| Formula | Symmetry | Case | Theory | Result |
|---|---|---|---|---|
| VCrPt4 | Pmmm | -3% strain applied along the [010] axis | PBEsol+DMFT | maximum long-time d-shell magnetic moment in the paramagnetic phase 2.568 Bohr magnetons; maximum instantaneous local moment of a d shell 3.125 Bohr magnetons |
| BaNiS3 | P63/mmc | - | PBEsol+DMFT | maximum long-time d-shell magnetic moment in the paramagnetic phase 0.000 Bohr magnetons; maximum instantaneous local moment of a d shell 1.040 Bohr magnetons |
| HfTiSi | P4/nmm | - | PBEsol+DMFT | maximum long-time d-shell magnetic moment in the paramagnetic phase 0.276 Bohr magnetons; maximum instantaneous local moment of a d shell 1.654 Bohr magnetons; m*/m_band 1.224 |
| NiSnF6 | R-3 | -3% uniaxial strain along [0001], other dimensions held | PBEsol+DMFT | maximum long-time d-shell magnetic moment in the paramagnetic phase 1.929 Bohr magnetons; maximum instantaneous local moment of a d shell 1.947 Bohr magnetons |
| Ta2NbS6 | Cm | - | PBEsol+DMFT | maximum long-time d-shell magnetic moment in the paramagnetic phase 0.282 Bohr magnetons; maximum instantaneous local moment of a d shell 1.698 Bohr magnetons; m*/m_band 1.076 |
| CaRu2S4O2 | C2 | - | PBEsol+DMFT | maximum long-time d-shell magnetic moment in the paramagnetic phase 0.294 Bohr magnetons; maximum instantaneous local moment of a d shell 1.597 Bohr magnetons; m*/m_band 1.224 |
| L10 MnPd | P4/mmm | biaxial ε_∥ = -0.5%, (001) plane | PBEsol+DMFT | maximum long-time d-shell magnetic moment in the paramagnetic phase 3.960 Bohr magnetons; maximum instantaneous local moment of a d shell 4.044 Bohr magnetons |
| CoIn | Pm-3m | fixed RhIn cell | PBEsol+DMFT | maximum long-time d-shell magnetic moment in the paramagnetic phase 0.521 Bohr magnetons; maximum instantaneous local moment of a d shell 1.479 Bohr magnetons; m*/m_band 2.165 |
| Mo3Pt | Pm-3n | on the lattice of Nb3Pt | PBEsol+DMFT | maximum long-time d-shell magnetic moment in the paramagnetic phase 0.171 Bohr magnetons; maximum instantaneous local moment of a d shell 1.820 Bohr magnetons; m*/m_band 1.161 |
| VS2 | R3m | - | PBEsol+DMFT | maximum long-time d-shell magnetic moment in the paramagnetic phase 0.469 Bohr magnetons; maximum instantaneous local moment of a d shell 1.807 Bohr magnetons; m*/m_band 1.484 |
| CoAlGe | P4/nmm | biaxial ε_∥ = -1%, (110) plane | PBEsol+DMFT | maximum long-time d-shell magnetic moment in the paramagnetic phase 0.257 Bohr magnetons; maximum instantaneous local moment of a d shell 1.349 Bohr magnetons; m*/m_band 1.454 |
| ZrV3P2 | I4mm | - | PBEsol+DMFT | maximum long-time d-shell magnetic moment in the paramagnetic phase 0.620 Bohr magnetons; maximum instantaneous local moment of a d shell 1.991 Bohr magnetons; m*/m_band 1.339 |
| Mo2RhPt | Pmmm | - | PBEsol+DMFT | maximum long-time d-shell magnetic moment in the paramagnetic phase 0.094 Bohr magnetons; maximum instantaneous local moment of a d shell 1.772 Bohr magnetons; m*/m_band 1.123 |
| SrNiGaGe2 | I4mm | fixed SrNiSnGe2 cell | PBEsol+DMFT | maximum long-time d-shell magnetic moment in the paramagnetic phase 0.042 Bohr magnetons; maximum instantaneous local moment of a d shell 0.982 Bohr magnetons; m*/m_band 1.100 |
| Co4Pd | C2/m | - | PBEsol+DMFT | maximum long-time d-shell magnetic moment in the paramagnetic phase 1.119 Bohr magnetons; maximum instantaneous local moment of a d shell 1.720 Bohr magnetons; m*/m_band 2.715 |
| VRhSn | F-43m | - | PBEsol+DMFT | maximum long-time d-shell magnetic moment in the paramagnetic phase 0.116 Bohr magnetons; maximum instantaneous local moment of a d shell 1.991 Bohr magnetons |
| La2Rh3Au | R-3m | fixed La2Rh3Ni cell | PBEsol+DMFT | maximum long-time d-shell magnetic moment in the paramagnetic phase 0.055 Bohr magnetons; maximum instantaneous local moment of a d shell 1.215 Bohr magnetons; m*/m_band 1.087 |
| BaNi2Al2 | C2/m | on the lattice of BaNi2Ga2 | PBEsol+DMFT | maximum long-time d-shell magnetic moment in the paramagnetic phase 0.044 Bohr magnetons; maximum instantaneous local moment of a d shell 0.928 Bohr magnetons; m*/m_band 1.133 |
| ZrAgPdAu | Pmmm | - | PBEsol+DMFT | maximum long-time d-shell magnetic moment in the paramagnetic phase 0.014 Bohr magnetons; maximum instantaneous local moment of a d shell 0.725 Bohr magnetons; m*/m_band 1.006 |
| CuNb2S5O | P1 | +1.5% uniaxial strain along [010] | PBEsol+DMFT | maximum long-time d-shell magnetic moment in the paramagnetic phase 0.053 Bohr magnetons; maximum instantaneous local moment of a d shell 1.620 Bohr magnetons; m*/m_band 1.025 |
| HfRu4VN6 | P3m1 | - | PBEsol+DMFT | maximum long-time d-shell magnetic moment in the paramagnetic phase 0.330 Bohr magnetons; maximum instantaneous local moment of a d shell 1.578 Bohr magnetons; m*/m_band 1.299 |
| Mo4GeSn3 | P-43m | - | PBEsol+DMFT | maximum long-time d-shell magnetic moment in the paramagnetic phase 1.905 Bohr magnetons; maximum instantaneous local moment of a d shell 2.568 Bohr magnetons |
| VSnO4 | Cmmm | - | PBEsol+DMFT | maximum long-time d-shell magnetic moment in the paramagnetic phase 1.004 Bohr magnetons; maximum instantaneous local moment of a d shell 1.534 Bohr magnetons |
| AgNi2Ga | P4/mmm | fixed PdNi2Ga cell | PBEsol+DMFT | maximum long-time d-shell magnetic moment in the paramagnetic phase 0.084 Bohr magnetons; maximum instantaneous local moment of a d shell 0.982 Bohr magnetons; m*/m_band 1.476 |